wurtzite AlN [P63mc], O migration by the interstitial mechanism, path: the lowest for long-range travel within one plane, charge -2 | r²SCAN (remark: not checked against measurements) | ΔP_min, lowest principal value of the transition-state elastic dipole tensor less the orientational average of the ground-state one (P > 0 for expansion): -1.9 eV | second-largest eigenvalue of the migration dipole tensor P_sad − ⟨P_gs⟩, ground state averaged over its orientations, positive sign for dilation: 2.5 eV | maximum eigenvalue of the elastic dipole difference P_saddle − ⟨P_gs⟩, with ⟨ ⟩ the average over orientations (positive = expansive): 9.5 eV
MgO, S at the O position (S_O), charge-state-specific ground-state geometry | HSE (remark: the supercell may bias an open shell's anisotropy; not checked against measurements) | (+1/0) charge transition level above the VBM at -1.5% hydrostatic volume change: 0.620 eV | (+1/0) charge transition level above the VBM at +1.5% hydrostatic volume change: 0.598 eV | charge transition level ε(+1/0) relative to the VBM at -2% biaxial strain in the (001) plane, most favorable defect orientation: 0.583 eV | Fermi level above E_V at which the stable charge state changes between +1 and 0, for the lowest-energy defect orientation at -1% strain under uniaxial stress along [110]: 0.634 eV | Fermi level above E_V at which the stable charge state changes between +1 and 0, for the lowest-energy defect orientation at +1% strain under uniaxial stress along [110]: 0.606 eV
isolated neutral Fe–Xe atom pair, collision: head-on, energy: CM frame, electronic state: lowest found | scalar-relativistic Hartree-Fock (remark: not checked against measurements) | r_min at 1 eV: 2.810 angstrom | r_min at 3 eV: 2.289 angstrom | r_min at 10 eV: 1.811 angstrom | r_min at 30 eV: 1.466 angstrom | r_min at 100 eV: 1.133 angstrom | r_min at 300 eV: 0.878 angstrom
α-In2Se3-structured Ga2S3 single layer, biaxial strain: -1%, starting geometry for relaxation: polar, metal coordination: 4 (bottom), 6 (top) | GGA-PBEsol (remark: not checked against measurements) | lattice constant: 3.551 angstrom | thickness d (outermost atomic plane to outermost atomic plane): 5.95 angstrom | height of the middle anion above the metals' mean: 0.331 Å | out-of-plane dipole moment per unit area P_2D (positive upward): -13.30 pC/m | ΔV (vacuum above minus vacuum below): -1.502 V | mean in-plane 2D stress (positive if tensile): -1.54 N/m
clean (110) surface of RuAl, Cl atom (in Cl3Nb; bonded to Nb; Cl-Nb 2.31 Å) of reacted NbCl5 (split into Cl3Nb (on Al and Ru) and 2 × Cl (on Al and Ru)), adsorbed at an areal density of 1.00/nm² | RPBE ΔSCF on r2SCAN+rVV10 geometries (remark: not checked against measurements; other products may be lower) | Cl 2p3/2 binding energy shift relative to the average over inequivalent Cl atoms bonded to Nb in gas-phase NbCl5, with the adsorbate-free surface's work function added: -2.79 eV
the asymmetric 21.8° grain boundary (1 -5 3)/(1 -17 5) (Σ21) in CsCl-type NiAl | PBEsol + Landauer transport (remark: the same calculation in r2SCAN missed its lab check on pure metals' clean boundaries; may depend on the cell's size; may not be converged) | specific resistance: 0.619 fΩ m² | average reflection probability R for electrons incident from the (1 -5 3) grain: 39.7 % | average reflection probability R for electrons incident from the (1 -17 5) grain: 37.6 % | Landauer conductance per unit area: 0.6249 ×10¹⁵ S/m²
bare Cu(111), inhibitor layer of hexanethiol (bound by HexSH → C6H13S* + ½ H2), 1.48 nm² cell, 0.7 molecules per nm² | r2SCAN+rVV10 | electronic work function (eWF): 4.22 eV
InGaZnO4 (amorphous, quench rate = 3 K/ps), O atom (bonded to 1 In, 2 Ga and 1 Zn; 2.73 Å from the defect) at an O vacancy (charge +2; the missing O was bonded to 2 Ga and 1 Zn; nearest metals Ga at 1.9 Å, Ga at 2.0 Å, Zn at 2.7 Å, Zn at 2.8 Å and Zn at 3.2 Å) | r²SCAN (remark: not checked against measurements; a learned potential made the glass; without the cell's charged background, about 0.2 eV higher per unit of positive charge; with the core hole its sign may differ) | ΔE_B(O 1s, initial state) with respect to the pristine-film O average: 0.54 eV | defect-induced initial-state shift in the O 1s binding energy of the same atom: 0.55 eV
first transition state in the aqueous cleavage of the Ge-H bond of Ge(SiH3)2(OH)-H (a cluster model of SiGe) by HF, 3 further explicit waters, etchant at 1 mol/L, associative path; at this point: Ge-F forms and 4 H transfers | B3LYP-D4/C-PCM | Ge-H bond distance (bond to the leaving group): 1.534 angstrom | magnitude of the imaginary wavenumber: 501 cm^-1 | incipient Ge–F bond length: 2.245 angstrom | angle θ between the incipient bond and the bond to the leaving group (LG): 82 deg
Ru [P63/mmc], bound vacancy–hydrogen pair, equilibrated vacancies, P_H2 = 1 bar, provided no compound phase forms | r²SCAN (remark: not checked against measurements) | base-10 logarithm of the solid solubility of hydrogen at 100 °C in atoms per matrix atom: -38.1 | base-10 logarithm of the solid solubility of hydrogen at 400 °C in atoms per matrix atom: -22.5 | base-10 logarithm of the solid solubility of hydrogen at 800 °C in atoms per matrix atom: -15.3
gaseous ZrF, name: zirconium monofluoride | ωB97M-V//ωB97X-D3(BJ) (remark: a ground state's spin is unsure) | IP_vert: 6.75 eV
amorphous In-Zn oxide (In:Zn = 1:5), Zn atom (neighbours O at 1.87, 1.94, 1.94 and 2.08 Å; nearest metal Zn at 2.68 Å), defect-free, quenched sample 1 | r2SCAN ΔSCF (remark: not checked against measurements; a learned potential made the glass) | XPS chemical shift ΔE_b of the Zn 2p level relative to its mean in the defect-free film: -0.19 eV